First-principles data

* tetragonal PtRh2Ru (I4/mmm, No. 139), (1 0 0) surface, 9.5 Å thick: LDA vacuum work function 5.36 eV